Calculated properties

As₂Se₂S (Cm) by vdW-DF3-opt2 -> theoretical density 4.66 g/cm3, energy relative to competing phases 44 meV/atom
BaMnF₄ (barium manganese tetrafluoride) (Cmc2₁) by r²SCAN+rVV10 -> theoretical density 4.79 g/cm3, energy of cohesion 5.12 eV per atom [measured: density = 4.59 g/cm³]